Formula & System & Theory & Remark & Partial charge of the attacked silicon from Bader analysis [e] & Bader charge of the leaving carbon [e] \\
\hline
hydrogenated amorphous silicon carbonitride (SiCN:H) with 39% H (modelled as Si36N22C28H54) & reaction Si-C + H2S → Si-SH + H-C of one molecule with one Si-C bond, at one 1.9 Å bond picked as typical, with the attacked Si bonded to 1 N and 3 C, and the leaving C to 1 H and 3 Si at angles of 104°, 110° and 121° to the bond, before the molecule comes & r²SCAN+rVV10 & the glass is a bond-switching model & 2.82 & -2.09 \\